DFT results

tantala (Ta₂O₅) in Pmmn, No. 59 by DFT (PBE) -> enthalpy of formation -2.92 eV/atom; vs lab value: Ta2O5 (phase not stated): formation enthalpy = -2090 kJ/mol (298 K)
Ge₂C in Imma, No. 74 by DFT (PBEsol) -> enthalpy of formation 0.53 eV/atom
WSe3 in Pm-3m by DFT (PBE) (remark: doubtful: it includes the strain energy of another functional's geometry) -> enthalpy of formation 0.22 eV/atom
ordered Ta₀.₂₅Nb₀.₇₅S₂ in P2/m, No. 10 by DFT (LDA) (remark: doubtful: it includes the strain energy of another functional's geometry) -> enthalpy of formation -1.21 eV/atom
YGa2AlP4 in Pm by MACE-MPA-0 (machine-learned potential) -> enthalpy of formation -0.55 eV/atom
Li₂HfCoP₂ in P-4m2, No. 115 by PET-OMat-S (machine-learned potential) -> enthalpy of formation -0.69 eV/atom
NaCd₄P₃ in R-3m, No. 166 by DFT (LDA) -> enthalpy of formation -0.14 eV/atom
AgCu₂Sn in P4/mmm, No. 123 by MS2 (remark: doubtful: it includes the strain energy of another functional's geometry) -> enthalpy of formation 0.04 eV/atom
K₂Mn₉O₁₉ in C2/m, No. 12 by PBE+U -> enthalpy of formation -1.63 eV/atom
TiWIr₃Ni₃ in Pmm2, No. 25 by PET-OMat-S (machine-learned potential) -> enthalpy of formation -0.39 eV/atom
PbVSe₃ in Pm-3m, No. 221 by r²SCAN+rVV10 (remark: not the ground state; doubtful: it includes the strain energy of another functional's geometry) -> enthalpy of formation -0.41 eV/atom
YSc₄N₅ in R-3m, No. 166 by DFT (PBE) (remark: doubtful: it includes the strain energy of another functional's geometry) -> enthalpy of formation -1.84 eV/atom
Cs2Fe5Sb4 in Cmcm by DFT (PBE) -> enthalpy of formation 0.11 eV/atom
NaLi₂CuO₂ in I4mm, No. 107 by MACE-MPA-0 (machine-learned potential) -> enthalpy of formation -1.46 eV/atom
Ge₂BiGaTe₅ in P3m1, No. 156 by SCAN (remark: doubtful: it includes the strain energy of another functional's geometry) -> enthalpy of formation -0.08 eV/atom
Ba₂TiSnO₆ in P4/mmm, No. 123 by AM05 (remark: doubtful: it includes the strain energy of another functional's geometry) -> enthalpy of formation -2.72 eV/atom